Simulation summary

| Crystal | Space group | System | Functional | Remark | Isotropic ⁶⁹Ga hyperfine coupling a [MHz] | Axial ⁶⁹Ga hyperfine coupling b (A∥ = a + 2b) [MHz] |
|---|---|---|---|---|---|---|
| hexagonal gallium nitride | - | As–Fe complex (As_N–Fe_Ga), charge +2, spin 5/2, about Cs symmetry, nucleus: Ga with 3 N at 1.89 to 1.90 Å and 1 As at 2.42 Å, 4.0 Å from the atom with the most spin, mean of 2 alike | hybrid DFT (HSE06) | a state with opposed spins is lower; not HSE06's ground state; the isotropic part lacks core polarization | -16.5 | 3.74 |
| β-Ga2O3 | C2/m | Te on O's site, charge +1, spin 1/2, on the O site with 3 Ga at a mean 1.91 Å, about Cs symmetry, nucleus: Ga with 6 O at 1.94 to 2.10 Å, 4.37 Å from the atom with the most spin, mean of 2 alike | hybrid DFT (HSE06) | this charge is never the stable one; the isotropic part lacks core polarization | 17.9 | 2.48 |